Rb2TeSe2(110) surface (space group Cmc21), 6.3 Å film / DFT-PBEsol / electron affinity (EA): 2.5 eV
NaBaScSi2O7 (space group P21/m), V_O^0 center (site 3 of 5), 24-atom cell, from the pure elements / MACE-MPA-0+D3(BJ) (machine-learned potential) / formation energy E_f: 6.4 eV
SrLaAgSe3 (space group P21/m) / WC / average electron effective mass: 0.49 m0
Nb2MnPd(110) surface (space group P4/mmm), 4.1 Å film / PET-OMat-S (machine-learned potential) / γ_surf: 1.8 J/m²
Mg2Pd3Cu3 (space group Pmmm) / BEEF-vdW / density of states N(E) averaged over approximately E_F ± 0.4 eV: 0.244 states/eV per atom
CsKNa2Te2 (space group P-3m1) / DFT (LDA) (remark: doubtful: it includes the strain energy of another functional's geometry) / E_form: -1.0 eV per atom
Ru2Co2NiAl5, (11-20) film, about 8 Å thick (on the ordered crystal's own axes) / DFT-PBEsol / density of states N(E) averaged over approximately E_F ± 0.2 eV: 0.720 states/eV per atom
MgCd4O5, (001)-cut slab, about 9 Å thick, with Ca for the outermost Cd / DFT-PBEsol / mean NN distance: 2.217 Å / z_max − z_min of the atomic positions: 6.899 Å / substituent–host NN distance in the slab: 2.288 Å
HfZr3NbN5 (space group I4mm), Nb_Hf^0 center, 50-atom cell, from the pure elements / DFT (r2SCAN) (remark: doubtful: the cells may differ in a second way, such as a distortion that only some of them made, so their differences needn't come from the stated change) / formation energy E_f: 1.4 eV
Ta5Mo4Pt (space group P4/mmm) / vdW-DF3-opt2 / density of states N(E) averaged over approximately E_F ± 0.2 eV: 0.776 states/eV per atom
Hf2NiGeSi (space group C2/m) / DFT-PBEsol / density of states N(E) averaged over approximately E_F ± 0.4 eV: 0.483 states/eV per atom
RhAl8(110) surface (space group I4/mmm), 11.9 Å film / rev-vdW-DF2 (remark: doubtful: it includes the strain energy of another functional's geometry) / γ_surf: 1.1 J/m²
La2Pt4NiGa3 (space group P-4m2), neutral Ga vacancy (5-fold site), 30-atom cell / optPBE-vdW / density of states N(E) averaged over approximately E_F ± 0.4 eV: 0.640 states/eV per atom
N5S5Cl (space group C2/c), P_N center (site 1 of 3), 1 in 20 / r²SCAN0 / theoretical widest DOS gap near the Fermi level E_F: 2.917 eV / theoretical HOMO-LUMO gap: 2.917 eV
HfPt3Se6Te2 (space group P3m1), Pt_Te^0 center (site 1 of 2), 36-atom cell, from the pure elements / rVV10 / formation energy E_f: 1.4 eV
Ti3InN2 (space group P63/mmc), neutral N vacancy, 48-atom cell, from the pure elements / r²SCAN+SOC (remark: doubtful: it includes the strain energy of another functional's geometry) / formation energy E_f: 3.8 eV